DFT results

With r2SCAN, we obtain for Cs2 O11 Pb2 Si4 (P1, no. 1) a magnetic moment of 0.0 μB per atom. Calculations on Ge1 Hg1 Se3 (C222, no. 21) with HSE06 yield a computed smallest direct gap of 1.42 eV. Calculations on B1 Be1 Ca1 Ir3 (P-6m2, no. 187) with r2SCAN yield a magnetic moment of 0.0 μB per atom. Calculations on I2 Pb3 Te2 (R-3m, no. 166) with r2SCAN yield an ion-clamped dielectric constant (r²SCAN) of 11.15. With HSE06, we obtain for Mg2 S4 Se1 Zn3 (I-4m2, no. 119) a magnetic moment of 0.0 μB per atom. Calculations on ThU3B8 (P6/mmm) with PBEsol yield a mean atomic volume of 11 Å3/atom. Calculations on CdHfO3 (cadmium hafnate) (Cmcm, no. 63) with PBE yield a mean atomic volume of 13 Å3/atom. With PBEsol, at 300 K with vibrations, we obtain for half-Heusler ZrRuSb a PBEsol volume at 300 K including vibrational effects of 20.69 Å3/atom. With DD-RSH-CAM with spin-orbit coupling, we obtain for Br1 Cl2 K1 (Pbca, no. 61) an offset of the lowest direct gap above the band gap calculated with DD-RSH-CAM of 0.10 eV. Calculations on ThCoH5 (R32) with r2SCAN yield a mean atomic volume of 9 Å3/atom. With r2SCAN+rVV10, we obtain for Li2 O2 Sn1 (P2_1/m, no. 11) an εs of 12. With r2SCAN+rVV10, we obtain for Al2 Mg2 Se5 (P-3m1, no. 164) (temperature: 300) a largest principal value of the lattice thermal conductivity tensor at 300 K from r²SCAN with van der Waals interactions of 8.4 W m⁻¹ K⁻¹, an isotropic average of the lattice thermal conductivity tensor at 300 K without isotopic disorder (phonon Boltzmann equation, r2SCAN meta-GGA) of 6.16 W m⁻¹ K⁻¹, a four-phonon scattering rate of heat-carrying phonons normalized to their total rate at 300 K (Boltzmann equation, r2SCAN functional) of 8 % and a phonon mean free path at which the normalized cumulative κL reaches 0.5 (BTE with r2SCAN, T = 300 K) of 28.8 nm.